{"formula": "Co3Re", "sg": "No. 44", "xc": "PET-OMat-S (machine-learned potential)", "elastic-constant Debye temperature TD [K]": 430.6}
{"formula": "Na2CuTiS4", "sg": "No. 187", "xc": "GGA-PBE", "ΔHf [eV/atom]": -0.77}
{"formula": "Ca3SnTe4", "sg": "Pm-3m", "xc": "GGA-PBEsol", "average electron effective mass [m₀]": 0.09}
{"formula": "Y2ScIn2N5", "sg": "Immm", "xc": "GGA-PBE", "computed electronic band gap [eV]": 1.27}
{"formula": "BiScSeTe2", "case": "neutral Te vacancy (next to 1 Bi and 2 Sc) in a sheet, 20-atom cell", "xc": "GGA-PBE", "remark": "doubtful", "EA [eV]": 4.66}
{"formula": "Ge13Si", "sg": "R3m", "xc": "GFN1-xTB (tight binding)", "incompressibility [GPa]": 70}
{"formula": "(1 0 0)-oriented ordered Si1.5Ge0.5C surface", "sg": "No. 119", "case": "8.2 Å thin film", "xc": "LDA", "electronic DOS in a window of about ±0.2 eV centered on the Fermi energy [states/eV per atom]": 0.181}
{"formula": "GeBi2Te4", "sg": "No. 166", "case": "Bi-site Sb (Sb_{Bi}), 1 of 8 replaced", "xc": "HSEsol", "computed largest gap near EF [eV]": 0.775, "computed energy gap between occupied and unoccupied states [eV]": 0.775, "experimental value": "undoped GeBi2Te4 (R-3m): band gap = 0.2 eV (0 K)"}
{"formula": "sinoite (disilicon dinitride oxide)", "case": "(1 1 0) facet, 14.1 Å thin film", "xc": "PBE+D4", "remark": "doubtful: it includes the strain energy of another functional's geometry", "E_surf [J m-2]": 2.06}
{"formula": "Ag3NbS4", "sg": "No. 215", "xc": "GGA-PBEsol", "mean clamped-ion dielectric constant": 5.299, "static refractive index n(0) averaged over directions": 2.302, "birefringence Δn (ne − no)": 0.000}
{"formula": "(11-20)-oriented CoNiSi4 surface", "sg": "No. 166", "case": "5.7 Å thin film", "xc": "GGA-PBEsol", "work function φ [eV]": 4.94}
{"formula": "MgZnBr4", "sg": "P2/m", "case": "sheet, 1 layer", "xc": "PBE+D3(BJ)", "average nearest-neighbor distance [Å]": 2.642, "distance between the outermost atomic planes [Å]": 3.034, "lattice parameter a [Å]": 3.779, "cell parameter along the b axis [Å]": 6.547}